With PET-MAD-S 1.6+D3(BJ) (machine-learned potential), we obtain for Cu2GaBSe4 [I-4] an atomic volume of 19.0 Å³/atom.
With LDA, we obtain for the (11-20) surface of Zn4SSe2Te [P3m1] (4.0 Å film) a VBM depth below vacuum of 6.22 eV.
Calculations on Cu2InAlO4 [P-3m1] with MACE-MPA-0 (machine-learned potential) yield an atomic volume of 12.3 Å³/atom.
With PBE, we obtain for a substitutional titanium impurity at the vanadium site (Ti_V) in ZnV2O6 [C2] (1 in 8) a substitution energy E_sub of 0.58 eV.
With r²SCAN+D3(BJ), we obtain for Na6ZnGe2 [C2/m] an electronic density of states near the Fermi level (within about 0.2 eV) of 0.043 states/eV per atom.
With HSE06, we obtain for Ge2N2O(010) [Cmc2_1] (5.8 Å film) an E_vac − E_CBM of 4.48 eV.
Calculations on FeCoNi [I4mm] with PBE yield a ΔEf of 0.00 eV atom⁻¹.
With LDA, we obtain for a sheet of Ga2TeS an E_vac − E_CBM of 4.18 eV.
With rSCAN, we obtain for Al substituting for Si (site 1 of 2) in alpha-Si3N4 [P31c] (1 in 12) (remark: doubtful) a total spin magnetic moment of the cell of 0.499 μ_B and a largest single-site spin moment (m_max) of 0.121 μ_B.
In the lab, GaN (P63mc) shows an ionisation energy of 7.5 eV (p-type; sum of electron affinity and band gap). With PBE, we obtain for zinc blende GaN(110) (9.5 Å film) a VBM depth below vacuum of 5.81 eV.
Calculations on Ba2FeTaO6 [P4/mmm] with WC yield an electronic density of states near the Fermi level (within about 0.4 eV) of 0.194 states/eV per atom, a spin polarization P close to the Fermi level of -43.80 % and a largest single-site spin moment (m_max) of 3.334 μ_B.
Calculations on the (11-20) surface of ScGaN2 [P3m1] (5.1 Å film) with vdW-DF-C09 yield a VBM depth below vacuum of 4.33 eV.
With WC, we obtain for V2N(110) [I4_1/amd] (7.0 Å film) (remark: doubtful: it includes the strain energy of another functional's geometry) a surface formation energy of 3.07 J/m².
With rSCAN, we obtain for a 2D slab of GaTe [R3m] (1 layer) an E_vac − E_CBM of 3.75 eV.
With PBEsol, we obtain for a substitutional indium impurity at the germanium site (InGe) in GeSiCSn [P6_3mc] (1 in 8) an electronic density of states near the Fermi level (within about 0.4 eV) of 0.136 states/eV per atom.
Calculations on Laves phase KBi2 with PBEsol (remark: doubtful: the k-mesh, or the interpolation on it, may be too coarse) yield an electronic density of states near the Fermi level (within about 0.4 eV) of 0.280 states/eV per atom.
With r²SCAN, we obtain for Sc2TiSiO7(010) [Cm] (4.3 Å film) an E_vac − E_CBM of 1.82 eV.
With PBEsol, we obtain for ordered Zr0.5Ti0.5N(11-20) [P-6m2] (4.6 Å film) a mean nearest-neighbour (NN) spacing of 2.010 angstrom, a film thickness t from the outermost nuclear positions of 3.025 angstrom and a minimum nearest-neighbour distance of 1.925 angstrom.
With SevenNet-0 (machine-learned potential), we obtain for the neutral fluorine self-interstitial (F_i) in alpha-GaF3 (32-atom cell, F-rich) (remark: doubtful) a formation energy E_f of 1.44 eV.
With LDA, we obtain for L12 Pd3Fe(111) (11.0 Å film) a largest single-site spin moment (m_max) of 3.258 μ_B.
With PBE+D3, we obtain for a neutral In vacancy (site 2 of 3) in In3GaO6 [R3] (40-atom cell, from the pure elements) (remark: doubtful: it includes the strain energy of another functional's geometry) a formation energy E_f of 8.41 eV.
Calculations on TaVO5 [P2_1/m] with vdW-DF2 yield a calculated band gap of 1.56 eV.
With BLYP, we obtain for Ga4Al2Sb3N3 [Pm] a calculated band gap of 0.00 eV.
Calculations on the neutral gallium self-interstitial (Ga_i) in ordered Ga0.5Al0.5N [P3m1] (36-atom cell, from the pure elements) with PET-OMat-S (machine-learned potential) yield a formation energy E_f of 8.04 eV.